{"formula": "YZn2Ga2", "sg": "P4/nmm", "xc": "SevenNet-0 (machine-learned potential)", "C44 [GPa]": 12.34, "ν (Hill average)": 0.426, "isotropic aggregate VP [km/s]": 3.727, "transverse acoustic velocity vT in polycrystalline form [km/s]": 1.340, "Debye temperature (elastic) [K]": 171.2}
{"formula": "CaIrGa3", "sg": "I4mm", "case": "neutral vacancy on the gallium sublattice (V_Ga) (8-fold site), 25-atom supercell", "xc": "HSE06", "density of electronic states g(E) within roughly 0.4 eV on either side of the Fermi level [states/eV per atom]": 0.387}
{"formula": "CaAs2", "sg": "Pnma", "case": "(010)-oriented surface, 7.6 Å slab", "xc": "mTASK", "calculated band gap [eV]": 1.72}
{"formula": "LaCuO3", "sg": "Ama2", "case": "barium dopant on a lanthanum site (Ba_La), sublattice concentration 1/6", "xc": "PBEsol", "calculated maximum gap around the Fermi energy [eV]": 0.854, "calculated energy of the lowest unoccupied state relative to the highest occupied state [eV]": 0.000}
{"formula": "Na6CdGe2", "sg": "C2/m", "xc": "r²SCAN", "formation energy per atom [eV atom⁻¹]": -0.14}
{"formula": "LaWN2", "sg": "C2/m", "xc": "PBEsol", "remark": "doubtful: it relaxed to a cell whose proportions differ from the given one's by over 8%", "Debye temperature (elastic) [K]": 482.0}
{"formula": "MgScPd4Ga2", "sg": "R-3m", "case": "neutral antisite scandium on the palladium sublattice (Sc_Pd) (next to 4 Ga, 3 Mg and 1 Sc), 32-atom supercell", "xc": "r2SCAN+D3(BJ)-ATM", "density of electronic states g(E) within roughly 0.4 eV on either side of the Fermi level [states/eV per atom]": 0.456}
{"formula": "yttrium triiodide (YI3)", "case": "two-dimensional (2D) nanosheet", "xc": "HISS", "calculated maximum gap around the Fermi energy [eV]": 3.227, "calculated energy of the lowest unoccupied state relative to the highest occupied state [eV]": 3.227}
{"formula": "CaTaN2", "sg": "R-3m", "case": "(11-20)-oriented surface, 9.4 Å slab", "xc": "r²SCAN", "surface energy γ [J/m^2]": 1.94}
{"formula": "Pb2PdCl6", "sg": "P21/c", "case": "(001) surface, 4.0 Å film", "xc": "rev-vdW-DF2", "conduction band minimum below the vacuum level [eV]": 4.99}
{"formula": "ordered Hf0.75Zr0.25Re2", "sg": "P3m1", "xc": "AM05", "remark": "doubtful: it includes the strain energy of another functional's geometry", "formation energy per atom [eV atom⁻¹]": -0.37}
{"formula": "Ta4WRu3", "sg": "I4/mmm", "case": "neutral vacancy on the ruthenium sublattice (V_Ru) (14-fold site), 32-atom supercell, referenced to the pure elements", "xc": "PBEsol", "E_f [eV]": 1.99}